Calculated properties

According to HSE06@PBE, WTeMo₂O₁₂ (Cm, no. 8) (-1% biaxial strain in the (001) plane) has a calculated band gap of 2.6 eV.

According to PBE+U, Ba₃HfTi₂O₉ (P4/mmm, no. 123) (+6.75% shear strain between [100] and [001]) has a calculated band gap of 1.9 eV.

According to PBE0@PBE, gallium(III) phosphide (R3̄m, no. 166) has a calculated band gap of 2.1 eV. When GaP (zincblende, F-43m) is measured, the band gap is 2.3 eV (300 K).

At the DFT (r2SCAN) level, TiTaC₂ (P2/m, no. 10) (+1.5% uniaxial strain along [001]) shows a calculated band gap of 0.0 eV.

At the DFT (PBEsol) level, MgY₂O₄ (I4/mmm, no. 139) (at 2 GPa) shows a calculated band gap of 3.1 eV.

According to HSE06@PBE, bridgmanite (magnesium metasilicate) has a calculated band gap of 7.8 eV. As measured, MgSiO3 (enstatite, Pbca) has a band gap of 8.8 eV (300 K, normal-incidence specular reflectance).

At the hybrid DFT (HSE06) level, YPaO₄ (I4₁/amd, no. 141) (+4.5% biaxial strain in the (001) plane) shows a calculated band gap of 4.1 eV.

According to SCAN, In3GaAsBi3 (Pmm2) (on the lattice of In3GaAsSb3) has a calculated band gap of 0.0 eV.